First-principles data

r2SCAN meta-GGA gives Sr2CaZn3 (space group P4/mmm) an Im ε_inter at ħω = 3 eV of 4.2 and an Im ε_inter at ħω = 5 eV of 4.2.

r2SCAN meta-GGA gives HfRh6Sb (space group P4/mmm) an Im ε_inter at ħω = 3 eV of 19 and an Im ε_inter at ħω = 5 eV of 8.6.

r2SCAN meta-GGA gives Zr2MnIr (space group P4/mmm) an Im ε_inter at ħω = 0.5 eV of 38, an Im ε_inter at ħω = 0.75 eV of 38, an Im ε_inter at ħω = 1 eV of 36, an Im ε_inter at ħω = 1.25 eV of 28, an Im ε_inter at ħω = 1.5 eV of 24 and an Im ε_inter at ħω = 2 eV of 19.

r2SCAN meta-GGA predicts that Hf3Ir3GaGe2 (space group P-62m) has an Im ε_inter at ħω = 0.5 eV of 9.2, an Im ε_inter at ħω = 0.75 eV of 25, an Im ε_inter at ħω = 1 eV of 16, an Im ε_inter at ħω = 1.25 eV of 14, an Im ε_inter at ħω = 1.5 eV of 19 and an Im ε_inter at ħω = 2 eV of 20.

r2SCAN meta-GGA gives Ag2ZnGa (space group Imm2) an Im ε_inter at ħω = 0.5 eV of 54, an Im ε_inter at ħω = 0.75 eV of 42, an Im ε_inter at ħω = 1 eV of 26, an Im ε_inter at ħω = 1.25 eV of 24, an Im ε_inter at ħω = 1.5 eV of 24 and an Im ε_inter at ħω = 2 eV of 25.

r2SCAN meta-GGA gives LaYIr4Si4 (space group P4/mmm) an Im ε_inter at ħω = 0.5 eV of 35, an Im ε_inter at ħω = 0.75 eV of 26, an Im ε_inter at ħω = 1 eV of 27, an Im ε_inter at ħω = 1.25 eV of 24, an Im ε_inter at ħω = 1.5 eV of 15 and an Im ε_inter at ħω = 2 eV of 14.

r2SCAN meta-GGA predicts that BaLaNi4Si2 (space group P-6m2) has an Im ε_inter at ħω = 3 eV of 11 and an Im ε_inter at ħω = 5 eV of 6.1.

r2SCAN meta-GGA gives Cu2Au8Ge (space group Immm) an Im ε_inter at ħω = 0.5 eV of 79, an Im ε_inter at ħω = 0.75 eV of 54, an Im ε_inter at ħω = 1 eV of 46, an Im ε_inter at ħω = 1.25 eV of 37, an Im ε_inter at ħω = 1.5 eV of 24 and an Im ε_inter at ħω = 2 eV of 14.